First-principles data

Bi4Ta2O11 (P-1), W on Ta's site, site 2i at 0.41 0.2 0.69 by DFT-HSE06 => (+/0) donor level above the valence band 2.96 eV, (+/0) donor level below the conduction band 1.10 eV, (0/−) acceptor level above the valence band 3.33 eV, (0/−) acceptor level below the conduction band 0.73 eV
β-gallia, interstitial Ga by PBE0 => metastable (3+/2+) triple donor level above the valence band 4.02 eV, metastable (2+/+) double donor level above the valence band 3.90 eV
MgCdTe$_2$ (P3m1, #156), (10$\bar{1}$0)-oriented surface, CdTe termination above MgTe, from the bulk band edges by r2SCAN+rVV10 => ionization energy 5.87 eV
BaPd$_2$S$_4$ (P2$_1$/m, #11), (001)-oriented surface, a half layer of Ba$_2$S$_2$ termination above S by DFT-r2SCAN => half the trace of the surface stress tensor (tensile positive) 0.7 N/m
4H-carborundum, pair made of interstitial F and a Si vacancy by DFT-r2SCAN (remark: v_Si–F_i can rearrange into a lower defect; v_Si can rearrange into a lower defect) => complex binding energy (energy released on pairing) for V$_{\mathrm{Si}}^{-}$ + F$_{\mathrm{i}}^{+}$ -> (V$_{\mathrm{Si}}$-F$_{\mathrm{i}}$)$^{0}$ 4.61 eV, complex binding energy (energy released on pairing) for V$_{\mathrm{Si}}^{0}$ + F$_{\mathrm{i}}^{-}$ -> (V$_{\mathrm{Si}}$-F$_{\mathrm{i}}$)$^{-}$ 3.25 eV, complex binding energy (energy released on pairing) for V$_{\mathrm{Si}}^{-}$ + F$_{\mathrm{i}}^{-}$ -> (V$_{\mathrm{Si}}$-F$_{\mathrm{i}}$)$^{2-}$ 2.00 eV, complex binding energy (energy released on pairing) for V$_{\mathrm{Si}}^{2-}$ + F$_{\mathrm{i}}^{-}$ -> (V$_{\mathrm{Si}}$-F$_{\mathrm{i}}$)$^{3-}$ 1.46 eV
Ru$_2$Zn$_3$Sn$_2$ (Pnma, #62), (001)-oriented surface, Sn termination above Zn by DFT-r2SCAN => vacuum work function 4.48 eV
indium trinitrate (Cc, #9), small electron polaron by DFT-r2SCAN => self-trapping energy E$_{ST}$ 1.62 eV, trap level below the conduction band edge 3.69 eV, lattice distortion energy 2.07 eV, hopping activation energy E$_a$ 0.76 eV
InGa3O6 (Cm), interstitial H by DD-RSH-CAM (remark: The perfect crystal gains by a distortion that a defect or a carrier set off in another calculation, so it is probably unstable at 0 K, and these numbers are for the undistorted form) => (+/0) donor level above the valence band 4.66 eV, (+/0) donor level below the conduction band 0.02 eV
Dy$_2$ZnS$_4$ (Pnma, #62), Mg-for-Dy substitution, 4a (0, 0, 0) by r2SCAN with HSE06 band edges => 0–0 transition energy for electron capture starting from charge state 0 2.89 eV, relaxation energy E$_{rel}$ (electron capture, initial charge 0) 0.70 eV, mean phonon energy E$_{ph}$ for capture of an electron by the 0 charge state 21 meV, lower bound on the Huang–Rhys factor S for electron capture in charge state 0 33.1, classical CC-diagram barrier to nonradiative electron trapping by a defect of charge 0 1.73 eV, photoluminescence peak energy for radiative recombination of a conduction-band electron with the defect in charge state 0 2.20 eV
Heusler Cu$_2$ZrIn, (111)-oriented surface, a half layer of In termination above Cu by DFT-r2SCAN => out-of-plane displacement of outer indium atoms (positive away from the slab centre) -0.19 Å
cation-ordered rock-salt trilithium niobate, interstitial Li by r2SCAN with HSE06 band edges (remark: further charges may be stable) => number of unpaired electrons in the +1 charge state 0.00, number of unpaired electrons in the 0 charge state 1
MgPd$_3$Al$_2$ (P4/mmm, #123), (100)-oriented surface, a half layer of MgAl$_2$ termination above 3 Pd by DFT-r2SCAN => surface energy per unit area 1.76 J m⁻²
two-layer pseudowollastonite (monocalcium silicate), Dy-for-Ca substitution, Wyckoff site 8f, x = 0.09, y = 0.24, z = 0.5, optimal growth conditions for forming this defect by r2SCAN with HSE06 band edges => formation energy at the VBM for charge state +1 -4.20 eV, formation energy at the VBM for charge state -1 7.20 eV
Cs3AsS4 (Pnma), Mo on As's site by DFT-HSE06 => (+/0) donor level above the valence band 1.87 eV, (+/0) donor level below the conduction band 1.61 eV, (0/−) acceptor level above the valence band 2.94 eV, (0/−) acceptor level below the conduction band 0.53 eV
ZnBe$_2$Se$_3$ (Cc, #9), Zn on the Be site, 4a site (0.0, 0.25, 0.5), most favorable growth conditions for the defect by r2SCAN with HSE06 band edges => defect formation enthalpy with the Fermi energy at midgap 0.11 eV
BiPd$_2$Te$_2$ (P6$_3$/mmc, #194) by r2SCAN+rVV10 => monolayer strain on release from the crystal 0.0 %, center-to-center distance between adjacent layers in the bulk 7.83 Å, nearest atom-pair distance across the interlayer gap 3.47 Å